Relaxed structures from a DFT study of atomic Cl adsorbed on Al-terminated Ni2Al3(10-11)

They can include metastable forms and reference structures, such as a clean host or a free molecule. Learned potentials proposed many of the starting structures, and made any amorphous part.

A slab (Al60ClNi30), relaxed in rev-vdW-DF2 with the first 50 atoms held:
91
Lattice="11.7163 0 0 -5.5533 10.3166 0 0 0 25" pbc="T T F"
Al 5.361 1.13 6
Al 1.908 3.193 6
Al -1.546 5.256 6
Al 6.716 7.32 6
Al 3.262 9.383 6
Al 2.685 0.572 6.107
Al 8.154 1.882 6.054
Al -0.769 2.635 6.107
Al 4.7 3.946 6.054
Al 7.493 4.698 6.107
Al 1.246 6.009 6.054
Al 4.039 6.762 6.107
Al -2.208 8.072 6.054
Al 0.585 8.825 6.107
Al 6.055 10.136 6.054
Ni 9.837 0.777 7.418
Ni 6.383 2.841 7.418
Ni 2.929 4.904 7.418
Ni -0.524 6.967 7.418
Ni -3.978 9.031 7.418
Ni 7.162 0.221 7.528
Ni 3.708 2.284 7.528
Ni 0.254 4.348 7.528
Ni -3.2 6.411 7.528
Ni 5.063 8.474 7.528
Al 2.598 0.427 8.839
Al -0.856 2.49 8.839
Al 7.407 4.553 8.839
Al 3.953 6.617 8.839
Al 0.499 8.68 8.839
Al 5.391 1.179 8.892
Al 8.184 1.932 8.946
Al 1.937 3.243 8.892
Al 4.73 3.995 8.946
Al -1.517 5.306 8.892
Al 1.276 6.059 8.946
Al 6.746 7.369 8.892
Al -2.178 8.122 8.946
Al 3.292 9.433 8.892
Al 6.085 10.185 8.946
Ni 7.074 0.074 10.257
Ni 3.62 2.138 10.257
Ni 0.166 4.201 10.257
Ni -3.287 6.264 10.257
Ni 4.975 8.328 10.257
Ni 0.945 1.582 10.366
Ni 9.207 3.645 10.366
Ni 5.753 5.708 10.366
Ni 2.299 7.771 10.366
Ni -1.155 9.835 10.366
Al 4.649 3.872 11.644
Al -2.25 7.994 11.638
Al 6.02 10.054 11.639
Al 2.613 0.434 11.714
Al 8.096 1.795 11.652
Al -0.829 2.526 11.727
Al 7.409 4.569 11.707
Al -1.503 5.359 11.733
Al 1.187 5.908 11.673
Al 3.965 6.627 11.707
Al 0.511 8.721 11.729
Al 3.335 9.477 11.732
Al 5.403 1.224 11.78
Al 1.97 3.281 11.777
Al 6.772 7.407 11.779
Ni 2.186 7.614 13.141
Ni 9.882 0.854 13.24
Ni 0.833 1.401 13.22
Ni 9.107 3.465 13.181
Ni 5.636 5.506 13.235
Ni -0.462 7.028 13.201
Ni 6.431 2.922 13.287
Ni 2.954 5.015 13.318
Ni -3.917 9.118 13.29
Ni -1.259 9.622 13.276
Al 2.773 0.74 14.435
Al 4.462 3.572 14.387
Al 7.587 4.802 14.438
Al -1.44 5.184 14.406
Al 4.079 6.88 14.435
Al -2.377 7.706 14.381
Al 3.19 9.406 14.402
Al 5.863 9.835 14.401
Al 5.446 1.038 14.481
Al 8.039 1.671 14.459
Al -0.789 2.618 14.52
Al 1.769 3.276 14.475
Al 6.701 7.302 14.488
Al 1.153 5.941 14.614
Al 0.586 8.742 14.601
Cl 0.901 7.348 16.572

A slab (Al60ClNi30), relaxed in rev-vdW-DF2 with the first 50 atoms held:
91
Lattice="11.7163 0 0 -5.5533 10.3166 0 0 0 25" pbc="T T F"
Al 5.361 1.13 6
Al 1.908 3.193 6
Al -1.546 5.256 6
Al 6.716 7.32 6
Al 3.262 9.383 6
Al 2.685 0.572 6.107
Al 8.154 1.882 6.054
Al -0.769 2.635 6.107
Al 4.7 3.946 6.054
Al 7.493 4.698 6.107
Al 1.246 6.009 6.054
Al 4.039 6.762 6.107
Al -2.208 8.072 6.054
Al 0.585 8.825 6.107
Al 6.055 10.136 6.054
Ni 9.837 0.777 7.418
Ni 6.383 2.841 7.418
Ni 2.929 4.904 7.418
Ni -0.524 6.967 7.418
Ni -3.978 9.031 7.418
Ni 7.162 0.221 7.528
Ni 3.708 2.284 7.528
Ni 0.254 4.348 7.528
Ni -3.2 6.411 7.528
Ni 5.063 8.474 7.528
Al 2.598 0.427 8.839
Al -0.856 2.49 8.839
Al 7.407 4.553 8.839
Al 3.953 6.617 8.839
Al 0.499 8.68 8.839
Al 5.391 1.179 8.892
Al 8.184 1.932 8.946
Al 1.937 3.243 8.892
Al 4.73 3.995 8.946
Al -1.517 5.306 8.892
Al 1.276 6.059 8.946
Al 6.746 7.369 8.892
Al -2.178 8.122 8.946
Al 3.292 9.433 8.892
Al 6.085 10.185 8.946
Ni 7.074 0.074 10.257
Ni 3.62 2.138 10.257
Ni 0.166 4.201 10.257
Ni -3.287 6.264 10.257
Ni 4.975 8.328 10.257
Ni 0.945 1.582 10.366
Ni 9.207 3.645 10.366
Ni 5.753 5.708 10.366
Ni 2.299 7.771 10.366
Ni -1.155 9.835 10.366
Al 8.1 1.804 11.638
Al 4.655 3.861 11.639
Al 1.208 5.926 11.637
Al 5.998 10.064 11.637
Al 2.609 0.452 11.711
Al -0.849 2.515 11.72
Al -1.476 5.35 11.745
Al 3.972 6.634 11.72
Al 6.76 7.429 11.744
Al -2.261 7.986 11.652
Al 0.516 8.701 11.711
Al 5.411 1.217 11.754
Al 1.961 3.281 11.774
Al 7.435 4.601 11.753
Al 3.31 9.474 11.774
Ni 0.821 1.393 13.22
Ni 6.422 2.905 13.218
Ni 9.066 3.465 13.234
Ni 5.66 5.498 13.233
Ni 2.191 7.574 13.22
Ni -1.266 9.649 13.205
Ni 9.886 0.857 13.279
Ni 2.976 4.984 13.278
Ni -0.474 7.054 13.251
Ni -3.925 9.114 13.251
Al 7.974 1.598 14.415
Al 4.534 3.654 14.415
Al -1.637 5.281 14.42
Al 1.038 5.695 14.398
Al 6.778 7.253 14.419
Al 5.877 9.806 14.4
Al 2.718 0.633 14.466
Al 5.349 1.111 14.451
Al -0.742 2.739 14.464
Al 1.895 3.165 14.482
Al 4.113 6.836 14.462
Al -2.352 7.834 14.455
Al 0.621 8.886 14.466
Al 3.243 9.36 14.482
Al 7.431 4.597 14.671
Cl 7.202 4.214 16.825

A slab (Al60ClNi30), relaxed in rev-vdW-DF2 with the first 50 atoms held:
91
Lattice="11.7163 0 0 -5.5533 10.3166 0 0 0 25" pbc="T T F"
Al 5.361 1.13 6
Al 1.908 3.193 6
Al -1.546 5.256 6
Al 6.716 7.32 6
Al 3.262 9.383 6
Al 2.685 0.572 6.107
Al 8.154 1.882 6.054
Al -0.769 2.635 6.107
Al 4.7 3.946 6.054
Al 7.493 4.698 6.107
Al 1.246 6.009 6.054
Al 4.039 6.762 6.107
Al -2.208 8.072 6.054
Al 0.585 8.825 6.107
Al 6.055 10.136 6.054
Ni 9.837 0.777 7.418
Ni 6.383 2.841 7.418
Ni 2.929 4.904 7.418
Ni -0.524 6.967 7.418
Ni -3.978 9.031 7.418
Ni 7.162 0.221 7.528
Ni 3.708 2.284 7.528
Ni 0.254 4.348 7.528
Ni -3.2 6.411 7.528
Ni 5.063 8.474 7.528
Al 2.598 0.427 8.839
Al -0.856 2.49 8.839
Al 7.407 4.553 8.839
Al 3.953 6.617 8.839
Al 0.499 8.68 8.839
Al 5.391 1.179 8.892
Al 8.184 1.932 8.946
Al 1.937 3.243 8.892
Al 4.73 3.995 8.946
Al -1.517 5.306 8.892
Al 1.276 6.059 8.946
Al 6.746 7.369 8.892
Al -2.178 8.122 8.946
Al 3.292 9.433 8.892
Al 6.085 10.185 8.946
Ni 7.074 0.074 10.257
Ni 3.62 2.138 10.257
Ni 0.166 4.201 10.257
Ni -3.287 6.264 10.257
Ni 4.975 8.328 10.257
Ni 0.945 1.582 10.366
Ni 9.207 3.645 10.366
Ni 5.753 5.708 10.366
Ni 2.299 7.771 10.366
Ni -1.155 9.835 10.366
Al 4.644 3.874 11.637
Al 1.192 5.93 11.639
Al -2.252 7.987 11.639
Al 6.018 10.052 11.637
Al 2.618 0.445 11.72
Al 5.408 1.238 11.744
Al 8.102 1.796 11.652
Al -0.839 2.511 11.71
Al 7.417 4.578 11.71
Al 3.959 6.642 11.72
Al 3.335 9.476 11.744
Al 1.957 3.283 11.774
Al -1.495 5.343 11.754
Al 6.771 7.406 11.774
Al 0.528 8.729 11.755
Ni 0.838 1.384 13.219
Ni 9.096 3.459 13.208
Ni 5.63 5.52 13.219
Ni -0.486 7.032 13.22
Ni 2.158 7.591 13.234
Ni -1.246 9.625 13.232
Ni 9.888 0.865 13.251
Ni 6.437 2.927 13.251
Ni 2.979 4.983 13.277
Ni -3.932 9.111 13.277
Al 5.424 1.064 14.419
Al 4.524 3.618 14.4
Al 1.068 5.722 14.413
Al -2.374 7.781 14.415
Al 3.174 9.407 14.419
Al 5.849 9.825 14.4
Al 2.761 0.643 14.463
Al 8.01 1.641 14.453
Al -0.729 2.698 14.464
Al 1.892 3.168 14.482
Al 7.529 4.763 14.464
Al -1.558 5.238 14.452
Al 4.066 6.863 14.463
Al 6.702 7.294 14.482
Al 0.523 8.722 14.674
Cl 0.286 8.342 16.826
